Simulation summary

Ni₂Co₃Si₅ (P4/mmm, tetragonal) by r2SCAN+rVV10 -> net spin moment 0.2 Bohr magnetons per atom
MnPbLi₂Cl₆ (P1̄, triclinic), moments aligned in the same direction by HSE06+SOC -> net spin moment 0.5 Bohr magnetons per atom